Formula, Symmetry, Theory, Remark, Pugh ratio (K/G), Speed of longitudinal sound waves [km/s], Transverse elastic wave velocity vt [km/s], Debye-averaged speed of sound [km/s], T_Debye [K], Minimum lattice contribution to the thermal conductivity [W/(m·K)], observed
rhombohedral Mg3Pd3Al, R-3m, r²SCAN, "metallic, and in good metals electrons carry most of the heat", 3.16, 4.88, 2.30, 2.59, 299, 0.79, -
orthorhombic cesium lead chloride, Pnma, r2SCAN+rVV10, -, 3.10, 2.81, 1.33, 1.50, 137, 0.29, "CsPbCl3 (cubic perovskite, Pm-3m): longitudinal speed of sound = 2.594 km/s (323 K, isotropic Hill average from single-crystal constants, pulse ultrasonic elastic constants), transverse speed of sound = 1.166 km/s (323 K, isotropic Hill average from single-crystal constants, pulse ultrasonic elastic constants), Debye temperature = 119 K (single crystal, 323 K, from elastic constants, isotropic Hill average from single-crystal elastic constants, ultrasonic pulse)"
rhombohedral MnTiF6·6H2O, R-3, r2SCAN+U+rVV10, -, 1.03, 2.93, 1.90, 2.09, 289, 0.81, -
Sc6IrO12, R-3, r²SCAN, -, 2.32, 7.44, 3.90, 4.36, 578, 1.7, -
Ti6CoP2, P-62m, r²SCAN, "metallic, and in good metals electrons carry most of the heat", 1.68, 7.40, 4.27, 4.74, 576, 1.5, -
tetragonal Rh4Zn3Sn, P4/mmm, r²SCAN, "metallic, and in good metals electrons carry most of the heat", 2.24, 5.38, 2.85, 3.18, 393, 1.1, -
monoclinic barium orthotitanate, -, r²SCAN, -, 2.20, 4.66, 2.48, 2.77, 316, 0.79, -
LiCa2Ge3, Pnnm, r²SCAN, "metallic, and in good metals electrons carry most of the heat", 1.33, 5.05, 3.09, 3.41, 361, 0.79, -
tetragonal AgFe2GaTe4, I-42m, r2SCAN+rVV10, -, 3.22, 3.48, 1.63, 1.84, 178, 0.40, -
monoclinic Sr4Ga2O7, P21/c, r²SCAN, -, 1.92, 5.06, 2.80, 3.12, 373, 0.96, -
Zr5SiSb2, I4/mcm, r²SCAN, "metallic, and in good metals electrons carry most of the heat", 1.90, 5.39, 2.99, 3.33, 360, 0.83, -
Rb2Au3Tl, Pmma, r²SCAN, "metallic, and in good metals electrons carry most of the heat", 2.08, 2.40, 1.30, 1.45, 139, 0.29, -
tetragonal K2ZnSiTe4, I-42m, r2SCAN+rVV10, -, 1.58, 3.09, 1.81, 2.00, 190, 0.38, -
monoclinic Ba2(C2O4)2·7H2O, C2/c, r2SCAN+rVV10, -, 3.13, 4.58, 2.17, 2.44, 340, 1.1, -
tetragonal La2Cu3Ga4Al, P-4m2, r²SCAN, "metallic, and in good metals electrons carry most of the heat", 1.78, 4.82, 2.73, 3.04, 341, 0.81, -
monoclinic neodymium dititanate (Nd2Ti2O7), P21, r²SCAN, -, 2.04, 6.62, 3.61, 4.02, 517, 1.4, -